Simulation summary

r²SCAN+rVV10 run on amorphous Hf41Zr39Al20 oxide (remark: a learned potential made the glass; this method failed its lab check; its conductivities tend to be low) finished: Allen–Feldman (AF) thermal conductivity at room temperature = 0.914 W/m·K, thermal diffusivity (300 K) = 0.360 mm²/s
r²SCAN+rVV10 run on non-crystalline Al₂₂.₃Si₉.₂Ca₈.₄O₆₀.₂ (remark: a learned potential made the glass; this method failed its lab check; its conductivities tend to be low) finished: Allen–Feldman (AF) thermal conductivity at room temperature = 1.03 W/m·K, thermal diffusivity (300 K) = 0.485 mm²/s
r²SCAN+rVV10 run on amorphous Zr63Al37 oxide (remark: a learned potential made the glass; this method failed its lab check; its conductivities tend to be low) finished: Allen–Feldman (AF) thermal conductivity at room temperature = 1.08 W/m·K, thermal diffusivity (300 K) = 0.434 mm²/s
r²SCAN+rVV10 run on non-crystalline (TiO2)0.773(Nb2O5)0.184(Ta2O5)0.043 (remark: a learned potential made the glass; this method failed its lab check; its conductivities tend to be low) finished: Allen–Feldman (AF) thermal conductivity at room temperature = 1.04 W/m·K, thermal diffusivity (300 K) = 0.412 mm²/s
r²SCAN+rVV10 run on non-crystalline Si₂₆.₂B₄.₁Zr₃.₇O₆₆ (remark: a learned potential made the glass; this method failed its lab check; its conductivities tend to be low) finished: Allen–Feldman (AF) thermal conductivity at room temperature = 0.819 W/m·K, thermal diffusivity (300 K) = 0.474 mm²/s
r²SCAN+rVV10 run on non-crystalline Ta₁₉.₃Zr₆Ti₄.₈O₆₉.₉ (remark: a learned potential made the glass; this method failed its lab check; its conductivities tend to be low) finished: Allen–Feldman (AF) thermal conductivity at room temperature = 0.767 W/m·K, thermal diffusivity (300 K) = 0.329 mm²/s
r²SCAN+rVV10 run on non-crystalline Sn₂₃.₂In₆.₁W₂.₇Zn₂O₆₅.₉ (remark: a learned potential made the glass; this method failed its lab check; its conductivities tend to be low) finished: Allen–Feldman (AF) thermal conductivity at room temperature = 0.770 W/m·K, thermal diffusivity (300 K) = 0.316 mm²/s
r²SCAN+rVV10 run on non-crystalline germanium-antimony-selenium (29 at.% Ge, 14 at.% Sb and 57 at.% Se) (remark: a learned potential made the glass; this method failed its lab check; its conductivities tend to be low) finished: Allen–Feldman (AF) thermal conductivity at room temperature = 0.173 W/m·K, thermal diffusivity (300 K) = 0.125 mm²/s
r²SCAN+rVV10 run on non-crystalline Ge₁₃.₉Nb₁₀.₁Si₇.₆O₆₈.₄ (remark: a learned potential made the glass; the cells have voids; this method failed its lab check; its conductivities tend to be low) finished: Allen–Feldman (AF) thermal conductivity at room temperature = 0.605 W/m·K, thermal diffusivity (300 K) = 0.335 mm²/s
r²SCAN+rVV10 run on non-crystalline Zr₁₈.₄Ta₉.₅Si₃.₈O₆₈.₃ (remark: a learned potential made the glass; this method failed its lab check; its conductivities tend to be low) finished: Allen–Feldman (AF) thermal conductivity at room temperature = 0.875 W/m·K, thermal diffusivity (300 K) = 0.366 mm²/s
r²SCAN+rVV10 run on amorphous Zn60Ga20W20 oxide (remark: a learned potential made the glass; this method failed its lab check; its conductivities tend to be low) finished: Allen–Feldman (AF) thermal conductivity at room temperature = 0.666 W/m·K, thermal diffusivity (300 K) = 0.265 mm²/s
r²SCAN+rVV10 run on non-crystalline Hf₂₅.₉Ba₁₁.₁O₆₃ (remark: a learned potential made the glass; this method failed its lab check; its conductivities tend to be low) finished: Allen–Feldman (AF) thermal conductivity at room temperature = 0.616 W/m·K, thermal diffusivity (300 K) = 0.285 mm²/s
r²SCAN+rVV10 run on amorphous C57Si32H11 at 2.362 g/cm³ (remark: a learned potential made the glass; this method failed its lab check; its conductivities tend to be low) finished: Allen–Feldman (AF) thermal conductivity at room temperature = 0.998 W/m·K, thermal diffusivity (300 K) = 0.532 mm²/s
r²SCAN+rVV10 run on non-crystalline germanium-tellurium-sulfur (10 at.% Ge, 83 at.% Te and 7 at.% S) (remark: a learned potential made the glass; this method failed its lab check; its conductivities tend to be low) finished: Allen–Feldman (AF) thermal conductivity at room temperature = 0.131 W/m·K, thermal diffusivity (300 K) = 0.115 mm²/s
r²SCAN+rVV10 run on non-crystalline silicon-tellurium-selenium (33 at.% Si, 49 at.% Te and 18 at.% Se) (remark: a learned potential made the glass; this method failed its lab check; its conductivities tend to be low) finished: Allen–Feldman (AF) thermal conductivity at room temperature = 0.117 W/m·K, thermal diffusivity (300 K) = 0.109 mm²/s
r²SCAN+rVV10 run on amorphous B69Ca31 oxide (remark: a learned potential made the glass; this method failed its lab check; its conductivities tend to be low) finished: Allen–Feldman (AF) thermal conductivity at room temperature = 0.731 W/m·K, thermal diffusivity (300 K) = 0.348 mm²/s